First-principles data

Formula; Space group; Case; Method; Remark; Principal ¹¹B hyperfine coupling constant of smallest magnitude [MHz]; ¹¹B principal hyperfine component A2 (intermediate in magnitude) [MHz]; Largest-magnitude principal value of the ¹¹B hyperfine tensor [MHz]; Core contribution to A_iso(¹¹B) [MHz]
h-BN; P63/mmc, hexagonal; Be-Be pair (Be_B–Be_B), at the measured lattice, charge -1, spin 1/2, about C2 symmetry, nucleus: B with 3 N at 1.42 to 1.45 Å, 3.13 Å from the atom with the most spin; HSE06 hybrid DFT; in a test radical the isotropic part was over 25% off the all-electron value; 0.06; -0.58; -1.74; -0.40